{"compound": "cubic TaGe", "space_group": "F-43m", "method": "DFT-PBE", "volume [Å³/atom]": 25.1}
{"compound": "LuCuSSe", "space_group": "I41md", "method": "DFT-PBE", "volume [Å³/atom]": 20.8}